With DFT-HSE06, we obtain for Be₄SeO₇ in R3 (remark: doubtful: the cell and its end members may not have kept one structure) an E_mix (ref. BeO₂ and BeSe₂, both Pa-3) of 109.3 meV per atom.